First-principles data

With r²SCAN, we obtain for ThCoN [No. 63] (remark: the magnetic order is undecided) a net magnetization of 0.49 μB/atom.
Calculations on MnK4N3 [No. 162] with r²SCAN yield a net magnetization of 0.00 μB/atom.